## Pd3Ga [I4/mcm]
a learned potential, quasi-harmonic to first order, on a structure that the potential relaxed and DFT didn't results
direction-averaged linear CTE at 300 K (MLIP): 11.5 ppm/K
MLIP-predicted mean CLTE, 300 K to 1000 K: 11.9 ppm/K
average Grüneisen parameter at 300 K from a machine-learning potential: 2.20
thermal pressure coefficient αK_T at 300 K (MLIP): 6.03 MPa/K
linear thermal expansion coefficient along the a axis at 300 K from a machine-learning potential: 13.1 ppm/K
MLIP-predicted axial thermal expansion coefficient α$_b$ at 300 K: 13.1 ppm/K

## ScMg$_4$Rh$_6$P$_6$ [Im-3m]
a learned potential, quasi-harmonic to first order, on a structure that the potential relaxed and DFT didn't results
direction-averaged linear CTE at 300 K (MLIP): 9.1 ppm/K
MLIP-predicted mean CLTE, 300 K to 1000 K: 9.8 ppm/K
average Grüneisen parameter at 300 K from a machine-learning potential: 1.64
thermal pressure coefficient αK_T at 300 K (MLIP): 4.08 MPa/K
linear thermal expansion coefficient along the a axis at 300 K from a machine-learning potential: 9.1 ppm/K
MLIP-predicted axial thermal expansion coefficient α$_b$ at 300 K: 9.1 ppm/K